Computed values

the aqueous oxidation of the Si-Si bond of SiH(NH2)2-SiH3 (a cluster model of silicon-rich nitride) by HO2⁻, 3 further explicit waters, etchant at 1 mol/L, multistep oxidation; ωB97M-V/SMD//B3LYP-D4 (remark: this method missed its lab check); electronic energy of the reactant complex relative to the separated reactants -35.4 kJ/mol; electronic energy of the first transition state relative to the separated reactants (Si-O forms) -32.8 kJ/mol; electronic energy of the intermediate relative to the separated reactants (adduct) -60.8 kJ/mol; electronic energy of the second transition state relative to the separated reactants (Si-O forms, Si-Si breaks and O-O breaks) -33.6 kJ/mol; electronic energy of the product complex relative to the separated reactants -634.1 kJ/mol
non-crystalline In-Ga oxide of metal composition In:Ga = 1:2, In atom (bonded to 5 O and 1 H; to 5 O without the defect; 2.10 Å from the defect) at interstitial H (charge -1; as H on metal; nearest metals Ga at 1.8 Å, In at 2.0 Å, In at 2.1 Å, Ga at 3.0 Å and Ga at 3.6 Å); r²SCAN (remark: such values missed their lab check, which had only other elements; a learned potential made the glass; usually not the lowest form at this charge); quadrupole coupling C_Q of ¹¹⁵In 231 MHz; field-gradient asymmetry η 0.40